Compound & Space group & Functional & Magnetic moment per atom [μB/atom] \\
\hline
KNa2CuO2 & I4mm & DFT (PBE) & 0.00 \\